optB88-vdW//rev-vdW-DF2 gives iPr-amd adsorbed on Co(0001) (iPr-amd: N,N'-diisopropylacetamidinate) (remark: the same calculation in rev-vdW-DF2 missed its lab check) a formation energy w.r.t. CH4(g) + NH3(g) + H2(g) of 5.19 eV.
HSE06 gives near-interfacial V_O in an amorphous HfO2/In3GaZn2O8 bilayer, both layers amorphous (2.5 Å into the amorphous In3GaZn2O8 from interface 1, at a site bonded to 3 In + 1 Zn, Fermi level at the VBM of amorphous In3GaZn2O8, against O2 molecules) (remark: one site in one model; not checked against measurements) a formation energy of the +1 charge state of 1.21 eV and a formation energy of the 0 charge state of 3.34 eV.
HSE06 (relaxed in HSE06) gives N on O's site in amorphous In-Ga oxide (In:Ga = 1:1) (at an O site originally bonded to Ga at 1.84 Å, Ga at 1.84 Å, In at 2.18 Å, Fermi level at the conduction band minimum, against ½N2 and ½O2) (remark: a learned potential made the glass; not checked against measurements, and a related check on crystals missed; one site in one model) an energy required to form the defect in charge state 0 of 4.54 eV and an energy required to form the defect in charge state -1 of 4.11 eV.
r²SCAN+rVV10//rev-vdW-DF2 gives CH3C(CH3)CHC(CH3)CH3_ads on ruthenium (0001) (remark: the same calculation in rev-vdW-DF2 missed its lab check; some starts fell apart, so it may be short-lived) a reaction energy of formation from gaseous CH4 and gaseous H2 of 4.10 eV.
RPBE//rev-vdW-DF2 gives Mo(HBr)(NH2)Br3(ads) on β-Mo2N(001) (Mo/N-term.) (remark: the same calculation in rev-vdW-DF2 missed its lab check; some starts fell apart, so it may be short-lived) a formation energy relative to Mo(s), HBr(g), NH3(g) and H2(g) of -4.15 eV.
r2SCAN gives the F_O defect in a-In-Ga-O (In/Ga = 2/1) (at an O site originally bonded to Ga at 1.86 Å, Ga at 1.94 Å, In at 2.26 Å, Fermi level at the conduction band minimum, against ½F2 and ½O2) (remark: a learned potential made the glass; not checked against measurements; one site in one model; in a larger cell the conduction band may take its electrons; includes a lasting rearrangement of the glass) an energy required to form the defect in charge state -1 of 1.59 eV.
HSE06 (relaxed in HSE06) gives chlorine substituting for oxygen in amorphous InGaZnO4 with a low density of 5.24 g/cm³ (at an O site originally bonded to Ga at 1.82 Å, Zn at 1.90 Å, In at 2.11 Å, Fermi level at the conduction band minimum, against ½Cl2 and ½O2) (remark: a learned potential made the glass; not checked against measurements; one site in one model; the ion has left its site, so it's more like an interstitial near a neutral vacancy) an energy required to form the defect in charge state -1 of 2.05 eV.
DD-PBE0 gives a-In-Ga-Zn-O (In:Ga:Zn = 2:3:1) containing an F_i defect (at a site where it rests at charge -1 as a fluoride ion, with F bonded to In at 2.08 Å, In at 2.14 Å, In at 2.63 Å, Fermi level at the conduction band minimum, against ½F2) (remark: a learned potential made the glass; not checked against measurements; one site in one model) an energy required to form the defect in charge state -1 of -3.56 eV.